Within transition-state theory on rev-vdW-DF2 on r2SCAN+rVV10 geometries, 1H-MoS2 monolayer (free-standing) with two nearest-possible S vacancies on opposite faces, plus one Se atom (remark: not checked against measurements; bonds of the sheet break open; only between two bound sites, not for getting free; assumes that the spin changes freely; rough, by a factor of ten or more; no tunnelling) is found to have a log10 k (k in s⁻¹) for crossing the sheet's penetration barrier at 25 °C, starting from the landing site of -51.1 and a log10 k (k in s⁻¹) for crossing the sheet's penetration barrier at 400 °C, starting from the landing site of -15.7. Within transition-state theory on rev-vdW-DF2 on r2SCAN+rVV10 geometries, 1H-WSe2 monolayer (free-standing) with two nearest-possible Se vacancies on opposite faces, plus one Cl atom (remark: not checked against measurements; bonds of the sheet break open; rough, by a factor of ten or more; no tunnelling) is found to have a log10 k (k in s⁻¹) for crossing the sheet's penetration barrier at 25 °C, starting from the landing site of -40.5 and a log10 k (k in s⁻¹) for crossing the sheet's penetration barrier at 400 °C, starting from the landing site of -10.9. one H atom on free-standing monolayer 1H-MoS2 with two S vacancies, one in each face and as close as they can be was studied in transition-state theory on rev-vdW-DF2 on r2SCAN+rVV10 geometries (remark: not checked against measurements; only between two bound sites, not for getting free; leaving the opening costs more; rough, by a factor of ten or more; no tunnelling), where its log10 k (k in s⁻¹) for crossing the sheet's penetration barrier at 25 °C, starting from the landing site equals 6.6 and its log10 k (k in s⁻¹) for crossing the sheet's penetration barrier at 400 °C, starting from the landing site equals 10.3.